Crystal, Space group, Case, Theory, Remark, Result
gas-phase reaction Ir(CH2CHCH2)(CO)3 → Ir(CH2CHCH2)(CO)2 + CO, -, -, optB88-vdW//PBE0-D3(BJ), not checked against measurements, 298 K enthalpy of reaction 76.0 kJ/mol
gallium arsenide, F-43m, pure shear stress on the (111) plane in the [11-2] direction, r²SCAN, -, deformation energy (21% strain in shear) 97.8 meV/atom; deformation energy (24.5% strain in shear) 127.4 meV/atom; deformation energy (28% strain in shear) 158.8 meV/atom; deformation energy (31.5% strain in shear) 191.4 meV/atom; deformation energy (35% strain in shear) 224.6 meV/atom; deformation energy (38.5% strain in shear) 257.7 meV/atom
InGaZnO4, P2/m, "vacancy of Ga, Ga and Zn ordered in rows, charge 0, spin 1/2, about C1 symmetry, nucleus: O with 1 O at 1.32 Å and 2 Zn at 2.11 to 2.15 Å, 1.32 Å from the atom with the most spin", HSE06, the state is in doubt, p-projected spin magnetization within the atom's PAW sphere 0.336 electrons
"aminated monoclinic HfO2(001), with 3.8 bridging NH2 and 3.8 bridging OH per nm²", -, "adsorbed product of the step N-H* + MoO2Cl2 → N-MoO2Cl* + HCl, coverage 0.95 per nm²", r2SCAN on r2SCAN+rVV10 geometries, "the surface is metastable, as it has a lower form; the product may have lower forms", ΔE_vac relative to the adsorbate-free surface 1.12 eV
gas-phase reaction YH3 + H2O → YH2(OH) + H2, -, -, ωB97M(2)//PBE0-D3(BJ), not checked against measurements; the reactants first form a complex; the barrier from the reactants' complex may be much higher, "ΔH‡ (298 K), one step, relative to separated reactants -110.4 kJ/mol"
"Ga0.75Sc0.25N (wurtzite), Lu content 8.33% of cation sites", -, "zero pressure, one Ga32Sc12Lu4N48 SQS", HSE06, the same calculation in r2SCAN+rVV10 missed its lab check, "ε∞,⊥ 5.38; out-of-plane optical dielectric constant (parallel to c) 5.52"
an adatom of H on free-standing monolayer phosphorene, -, -, HSE06, not checked against measurements, binding energy of the free neutral atom to the sheet (positive if bound) 1.21 eV
"W (110), bare", -, "reaction [C5H7O2]* + Ta(NMe2)5 → NMe2* + [C5H7O2]Ta(NMe2)4* (Ta(NMe2)5 = pentakis(dimethylamido)tantalum) at a full inhibitor layer of acetylacetone (enol) (bound by Hacac → C5H7O2* + ½ H2; 2.7 per nm²), 1.48 nm² of surface per supercell", optB88-vdW//r2SCAN+rVV10, "not checked against measurements; from a constrained structure, not a true saddle", energy of the transition state with respect to the separated reactants 4.61 eV; activation energy from the adsorbed state 5.60 eV